| crystal | symmetry | theory | net moment [μB/atom] |
|---|---|---|---|
| trigonal BaIrPtO6 | P312 | optB88-vdW | 0.26 |